Computed values

Within GGA-PBEsol, ordered Ge$_{0.5}$Si$_{0.5}$O$_2$ (P$\bar{4}$2$_1$m) (ε$_{biax}$ = -2.4% in the (100) plane) is found to have a V/N of 8.5 Å³ per atom.
Within PBE0@PBE, smithsonite (CO$_3$Zn) (R$\bar{3}$c) (ε$_{biax}$ = +0.8% in the (0001) plane) is found to have a calculated E$_{gap}$ of 6.67 eV.
Within GGA-PBEsol, Cr$_2$MoN$_4$W (Pmm2) (ε$_{biax}$ = -1.5% in the (001) plane) is found to have a largest N–ligand distance in the first coordination shell of 2.101 Å and a (001) out-of-plane strain of 0.838 %.
Within GGA-PBEsol, a two-dimensional crystal of Cl$_3$Y is found to have an average in-plane Young's modulus Y$_{2D}$ of 10.39 N/m.
Y2Sc2AlInN6 (P2/m) was studied in HSE, where its calculated E$_{gap}$ equals 1.84 eV.
Within revPBE, CuLi$_2$O$_8$W$_2$ (P$\bar{1}$) (uniaxial [100] strain of +3%) (remark: doubtful) is found to have a hole effective mass m$_h$* harmonically averaged over directions of 1.621 m_0.
B$_2$HgO$_6$Ti (R$\bar{3}$) (ε$_{biax}$ = +1.5% in the (0001) plane) was studied in GGA-PBE, where its strain energy equals 4.089 meV atom⁻¹ and its mean in-plane stress (negative in compression) equals 4.033 GPa.
Within vdW-DF2, In (Cmme) (1 GPa) is found to have a density of states within about 0.4 eV of the Fermi energy of 0.602 states/eV per atom and a H − H(Pm$\bar{3}$m) of -48.47 meV atom⁻¹.
Within GGA-PBEsol, a two-dimensional crystal of S$_2$V (remark: doubtful) is found to have a density of states within about 0.2 eV of the Fermi energy of 0.472 states/eV per atom.
ordered Hf$_{0.5}$Zr$_{0.5}$O$_2$ (Pc) (ε$_{biax}$ = -1% in the (001) plane) was studied in PET-OMat-S (machine-learned potential), where its V/N equals 11.3 Å³ per atom.
Ni$_2$PdSi$_8$Ti (Cmmm) was studied in PET-OMat-S (machine-learned potential) (remark: without LO-TO splitting), where its highest-frequency Γ mode without LO–TO splitting equals 377 1/cm.
Within MACE-MPA-0 (machine-learned potential), TaNbC2 (P-6m2) is found to have a V/N of 11.5 Å³ per atom.
Within PBE+U, CuF$_5$Mn (P2$_1$/c) is found to have a V/N of 13.0 Å³ per atom.
SbGaAlP3 (Imm2) was studied in GGA-PBE, where its density of states within about 0.2 eV of the Fermi energy equals 0.323 states/eV per atom.
MgO$_2$Sn (P4mm) was studied in GGA-PBEsol, where its calculated E$_{gap}$ equals 1.42 eV.
Within GGA-PBEsol, HgPbSeTe (R3m) (1.5 GPa) is found to have a density of states within about 0.2 eV of the Fermi energy of 0.287 states/eV per atom and a mean magnitude of the group velocity on the Fermi surface of 6.243 10⁵ m/s.
Within PBE+D3(BJ), ordered W$_{0.75}$Mo$_{0.25}$S$_2$ (P$\bar{6}$m2) (ε$_{biax}$ = -1.5% in the (0001) plane) is found to have a (0001) out-of-plane strain of 0.503 %.
CuFeHf$_2$O$_6$ (R3) was studied in r²SCAN+rVV10, where its largest single-site spin moment (m$_{max}$) equals 4.069 Bohr magnetons.
Within r²SCAN+D3(BJ), AlAsBN (P$\bar{6}$m2) (remark: without LO-TO splitting) is found to have a highest-frequency Γ mode without LO–TO splitting of 964 1/cm.
SrBeTiPb2 (P4/nmm) (-1.5% biaxial strain in the (001) plane) was studied in PET-OMat-S (machine-learned potential), where its V/N equals 24.4 Å³ per atom.
CoO$_4$Ru$_2$ (Fd$\bar{3}$m) was studied in GGA-PBEsol (remark: doubtful), where its heat of formation equals -0.65 eV per atom.
Within PBE+D3(BJ), ReSSe (R3m) is found to have a density of states within about 0.2 eV of the Fermi energy of 0.690 states/eV per atom, a mean magnitude of the group velocity on the Fermi surface of 3.519 10⁵ m/s, a G$_{Hill}$ of 32.78 GPa, a Hill Young's modulus E$_H$ of 82.31 GPa, a single-crystal elastic constant C11 of 148.6 GPa and a single-crystal elastic constant C12 of 9.44 GPa.
Co$_4$Ni$_2$Ru (Cm) (ε$_{biax}$ = -1.6% in the (010) plane) was studied in PET-OMat-S (machine-learned potential), where its V/N equals 11.1 Å³ per atom.
Bi$_2$CaMg$_2$ (P$\bar{3}$m1) (uniaxial [11$\bar{2}$0] strain of -3%) was studied in GW (G₀W₀@PBEsol), where its calculated E$_g$^dir equals 1.127 eV.